r²SCAN+rVV10 run on tetragonal (P42/nmc) ZrO2 with Y on 12.5% of the cation sites and compensating vacancies on 3.12% of the O sites, with the dopants filling adjacent cation planes in turn, normal to the polar phase's a axis, variable-cell relaxation to zero stress, Zr28Y4O62 supercell (remark: not checked against measurements; the tetragonal cell is distorted, and is tetragonal only on average) finished: Hill bulk modulus = 194 GPa, Hill shear modulus = 75 GPa